- gas-phase insertion Ti(CH3)2Cp2 + SiF2 → Ti(SiF2CH3)(CH3)Cp2: ωB97X-D3(BJ) net atomic charge of Ti in the product from Hirshfeld population analysis 0.22 e, net atomic charge of Si in the product from Hirshfeld population analysis 0.33 e